extra hydrogen atom in an interstitial position near the boundary between HfO2 (amorphous) and MoS2 (monolayer), 5.4 Å deep in the amorphous HfO2 measured from interface #2, number of bonds: 1 to O for charge +1 e, 3 to Hf for charge -1 e by HSE06+D3(BJ) (remark: one site in one model; shallow levels aren't counted) -> stable charge across the gap of monolayer MoS2 1 e